First-principles data

CHCHCHCHC on the θ-CuAl2(101) surface terminated by Al and Cu was studied in optB88-vdW//rev-vdW-DF2 (remark: the same calculation in rev-vdW-DF2 missed its lab check), where its formation energy referenced to gas-phase CH4 and H2 equals 6.23 eV.
An I atom (bonded to Si, and to Ga of the surface; one of 2 alike) of intact adsorbed SiH2I2 on pristine GaN(10-10) (at a coverage of 1.01/nm²) was studied in r2SCAN ΔSCF on r2SCAN+rVV10 geometries (remark: not checked against measurements; at best metastable, as a reacted form is lower), where its I 3d5/2 XPS chemical shift referenced to the I atom bonded to Si in the free SiH2I2 molecule equals -0.21 eV, its initial-state contribution to the iodine 3d5/2 chemical shift from iodine bonded to silicon in SiH2I2 vapour equals 1.34 eV and its final-state component ΔE_final of the I 3d5/2 shift from I bonded to Si in SiH2I2 gas equals -1.55 eV.